SmCoBi (space group F-43m)
functional: r2SCAN
atomic volume: 24 A^3/atom

ThPt5Si (space group R-3m, #166)
functional: r2SCAN
atomic volume: 18 A^3/atom